Simulation summary

Formula; Case; Functional; Remark; Segregation energy from a substitutional site in bulk NiSi2 (negative if bound) (most stable site) [eV]
S substituting for Si at the Σ3 (111)[1-10] symmetric tilt grain boundary in fluorite NiSi2; one solute atom per 0.88 nm²; DFT-PBEsol; not checked against measurements; -1.40